With r2SCAN, we obtain for hexagonal InGaO3 (carriers: holes, level: amset, length: 16, thickness: 5, oxide: 1, gates: 2, supply: 0.7, off: -8) an inverse subthreshold slope of the p-channel FET of 76 mV per decade, a drain-induced barrier lowering (DIBL) of the p-channel transistor of 87 mV/V, a μ_p along the channel of 14.2 cm²/(V s) and a hole–polar-phonon scattering rate in the channel of 79.4 per ps.
With r2SCAN, we obtain for SbSe2 (C2/m, No. 12) (carriers: holes, level: amset, length: 16, thickness: 5, oxide: 1, gates: 2, supply: 0.7, off: -8) an inverse subthreshold slope of the p-channel FET of 297 mV per decade, a drain-induced barrier lowering (DIBL) of the p-channel transistor of 1632 mV/V, a μ_p along the channel of 166 cm²/(V s) and a hole–polar-phonon scattering rate in the channel of 65.6 per ps.